With r2SCAN+rVV10, we obtain for the reaction Co(C5H5)* + H2 → CoH(C5H5)* + H* (with that H on an atom that held the fragment) on amorphous Al₂O₃ with 7.2 OH per nm² after the reaction O-H* + CoCp2 → O-Co(C₅H₅)* + CpH (1.11 nm² cell) (remark: one patch of a glass that a learned potential made; the precursor's own reaction is doubtful; the product is barely a minimum; the reference surface isn't in its lowest form; the slab has a lower form) a length of the new H-O bond in the product of 1.09 angstrom and a length of the new Co-H bond in the product of 1.53 angstrom.
With r2SCAN+rVV10, we obtain for the reaction Mo(cht)(CO)3 → C10H7MoO3* + H* (by C-H scission, and then H2O leaves to the gas, taking the surface's OH with it; Mo(cht)(CO)3 = tricarbonyl(cycloheptatriene)molybdenum) on wurtzite-structure (B4) CoO(0001) with 5.7 bridging OH per nm², standing in for the native oxide of cobalt (1.40 nm² cell) a length of the new H-O bond in the product of 0.96 angstrom and a length of the new C-Co bond in the product of 2.00 angstrom.